First-principles data

formula, system, method, result
transition state of the gas-phase protolysis Ir(EtCp)(CO)2 + HCl → IrCl(CO)2 + EtCpH, singlet path; EtCpH: 1-ethylcyclopentadiene, ωB97X-D3(BJ), r(Ir–C) for the bond being broken 2.23 angstrom; Mayer bond order of the scissile iridium–carbon bond 1.70; r(H–Cl) for the bond being broken 1.76 angstrom; Mayer bond order of the scissile hydrogen–chlorine bond 0.39; r_Ir–Cl (forming bond) 3.27 angstrom; BO_Mayer(Ir–Cl) of the forming bond 0.20
Ir(cod)Cp(g) + N₂H₄(g) → Ir(NH₂NH)(cod)(g) + CpH(g), "cod: 1,5-cyclooctadiene", ωB97X-D3(BJ), length of the reacting Ir–C bond in the first reactant 2.19 angstrom; first-reactant Mayer bond order for the Ir–C bond that undergoes reaction 1.99; q_Hirshfeld(Ir) in the first reactant 0.19 e; length of the reacting H–N bond in the second reactant 1.02 angstrom; H–N Mayer bond order in the second reactant (reacting bond) 0.99
gas-phase ligand exchange Ir(EtCp)(CO)2 + AlCl3 → IrCl(CO)2 + Al(EtCp)Cl2, -, ωB97X-D3(BJ), length of the reacting Ir–C bond in the first reactant 2.23 angstrom; first-reactant Mayer bond order for the Ir–C bond that undergoes reaction 1.79; q_Hirshfeld(Ir) in the first reactant 0.04 e; length of the reacting Al–Cl bond in the second reactant 2.07 angstrom; Al–Cl Mayer bond order in the second reactant (reacting bond) 1.27; Hirshfeld charge of the aluminum atom in the second reactant 0.54 e